{"compound": "Pu4SeS3", "space_group": "Pm-3m", "system": "+0.8% biaxial strain in the (001) plane", "method": "DFT-HSE06", "magnetic moment per atom [μ_B/atom]": 2.82}
{"compound": "Pb5In7", "space_group": "Pmm2", "system": "+1.5% biaxial strain in the (001) plane", "method": "r2SCAN+SOC", "calculated band gap [eV]": 0.00}
{"compound": "Ti2Al2WRu3", "space_group": "P4mm", "method": "DFT-PBEsol", "elastic modulus C33 [GPa]": 281.6, "elastic modulus C44 [GPa]": 91.51, "Poisson's ratio from the Hill-averaged bulk and shear moduli": 0.329, "longitudinal wave speed cL in a polycrystal [km s⁻¹]": 5.939, "transverse wave speed cT in a polycrystalline solid [km s⁻¹]": 3.001, "elastic Debye temperature θD [K]": 414.4}
{"compound": "C3H6MoN2O6", "space_group": "P2_1/m", "method": "r2SCAN+rVV10", "calculated minimum vertical band gap [eV]": 2.986}